According to r²SCAN+rVV10, NH2 adsorbed on a bare TaC(100) slab (coverage 0.78 per nm², intact) has a shortest bond from adsorbate N to surface Ta of 2.00 Å and a largest change in N-H bond length on adsorption of -0.017 Å.